Computed values

Crystal	Space group	Functional	Result
NiCo2B2	Pnnm	DFT-r2SCAN	bulk modulus 264 GPa
CoHg2MgTe4	I-42m	r2SCAN+rVV10	bulk modulus 44 GPa
Sn2HgCu2O4	C2/m	r2SCAN+rVV10	volume 13.3 Å³ per atom
Ir2CoS5	Pmn2_1	r2SCAN+rVV10	density 7.50 g/cm³; energy above competing phases 41 meV/atom; cohesive energy 4.94 eV/atom; states at Fermi level 0.12 per eV per atom
Li8AsCl5	P-6m2	DFT-HSE06	calculated band gap 2.59 eV
HfMn3SrN5	Cmcm	DFT-HSE06	energy of formation -0.75 eV per atom
InBi2Te3	P2/m	r2SCAN+rVV10	density 7.59 g/cm³; energy above competing phases 32 meV/atom; cohesive energy 2.81 eV/atom; states at Fermi level 0.17 per eV per atom
Zn2Mn3Ge5	P2_1/m	DFT-r2SCAN	energy of formation -0.03 eV per atom